Crystal, Space group, Functional, Bulk modulus K [GPa]
AgPtTi, "P4/nmm, No. 129", PBEsol, 166
LiNa4I5, "Immm, No. 71", PBEsol, 18
Zn3CaSr2, "P4/mmm, No. 123", PBEsol, 31
MoAl, Fd-3m, r2SCAN, 197
aluminium niobate, "C2/c, No. 15", PBEsol, 237
KBeSb, P-6m2, PET-OMAD-S (machine-learned potential), 34
half-Heusler TiNiGe, F-43m, PBEsol, 161
AlSc2Y2N5, "R-3m, No. 166", PBEsol, 196